First-principles data

* amorphous Fe76B24: r2SCAN (remark: a learned potential made the glass) dens. 7.269 g/cm^3, average coordination number 12.075, bond length (mean) 2.452 Å, E_form 0.006 eV atom⁻¹
* amorphous Al2O3, Co_Al, mean across sites: HSE06 (remark: this method failed its lab check; a learned potential made the glass; only 2 of 6 sites gave a value) Anderson effective correlation energy U for the 0 charge state 1.84 eV
* amorphous Si4O5N2, N vacancy: HSE06 (remark: this method missed its lab check in oxides; a learned potential made the glass; HSE06 spreads holes too much in silica) standard deviation of the site distribution of vertical levels for the +2 to +1 transition, referenced to the valence band top 1.85 eV, standard deviation of the site distribution of vertical levels for the 0 to +1 transition, referenced to the valence band top 0.67 eV, standard deviation of the site distribution of vertical levels for the 0 to -1 transition, referenced to the valence band top 0.26 eV, standard deviation of the site distribution of vertical levels for the -1 to 0 transition, referenced to the valence band top 0.52 eV
* amorphous TiO2, Ge_Ti, averaged over sites, EF = E_VBM, μ_Ge from elemental Ge and μ_Ti from ω-phase Ti: r2SCAN (remark: the same calculation in HSE06 failed its lab check; a learned potential made the glass) ΔEf (charge state +1) 4.42 eV, ΔEf (charge state 0) 4.85 eV, ΔEf (charge state -1) 7.74 eV, ΔEf (charge state -2) 10.94 eV
* amorphous Se-Ge-Te (35 at.% Ge and 17 at.% Te, balance Se): r2SCAN+rVV10 (remark: a learned potential made the glass; this method failed its lab check; its conductivities tend to be low) AF thermal conductivity at 300 K 0.152 W/m·K, coefficient of thermal diffusivity at 300 K 0.119 mm²/s
* amorphous aluminum magnesium oxide (Mg/(Al+Mg) = 0.3): r2SCAN+rVV10 (remark: a learned potential made the glass; this method failed its lab check; its conductivities tend to be low) thermal conductivity (Allen-Feldman, 100 K) 0.603 W/m·K, thermal conductivity (Allen-Feldman, 150 K) 0.949 W/m·K, thermal conductivity (Allen-Feldman, 200 K) 1.21 W/m·K, thermal conductivity (Allen-Feldman, 250 K) 1.39 W/m·K, thermal conductivity (Allen-Feldman, 400 K) 1.69 W/m·K, thermal conductivity (Allen-Feldman, 500 K) 1.78 W/m·K
* amorphous La-Sc-O (cation ratio La:Sc = 68:32): r2SCAN with HSE06's shift (remark: a learned potential made the glass) theoretical optical band gap (Tauc) 5.117 eV, n at 633 nm 2.082
* amorphous Se-Sb-Ge-Te (25 at.% Sb, 10 at.% Ge and 10 at.% Te, balance Se): r2SCAN+rVV10 (remark: a learned potential made the glass) high-frequency dielectric constant 9.42, static permittivity εs 22.4
* amorphous tantalum niobium zirconium gallium oxide (Nb/(Ta+Nb+Zr+Ga) = 0.22, Zr/(Ta+Nb+Zr+Ga) = 0.1, Ga/(Ta+Nb+Zr+Ga) = 0.09): r2SCAN+rVV10 (remark: a learned potential made the glass) vibrational specific heat (harmonic, T = 100 K) 0.147 J/(g K), vibrational specific heat (harmonic, T = 150 K) 0.218 J/(g K), vibrational specific heat (harmonic, T = 200 K) 0.272 J/(g K), vibrational specific heat (harmonic, T = 250 K) 0.313 J/(g K), vibrational specific heat (harmonic, T = 300 K) 0.344 J/(g K), vibrational specific heat (harmonic, T = 400 K) 0.384 J/(g K)
* amorphous Se-Ge (42 at.% Ge, balance Se): r2SCAN+rVV10 (remark: a learned potential made the glass; this method failed its lab check; its conductivities tend to be low) thermal conductivity (Allen-Feldman, 100 K) 0.155 W/m·K, thermal conductivity (Allen-Feldman, 150 K) 0.167 W/m·K, thermal conductivity (Allen-Feldman, 200 K) 0.171 W/m·K, thermal conductivity (Allen-Feldman, 250 K) 0.174 W/m·K, thermal conductivity (Allen-Feldman, 400 K) 0.177 W/m·K, thermal conductivity (Allen-Feldman, 500 K) 0.178 W/m·K
* amorphous Ca4Al: r2SCAN (remark: a learned potential made the glass) KG electrical resistivity at 300 K 121 μΩ cm
* amorphous Zn46Mg28Hf21In5 oxide: r2SCAN+rVV10 (remark: a learned potential made the glass) high-frequency dielectric constant 3.78, static permittivity εs 14.0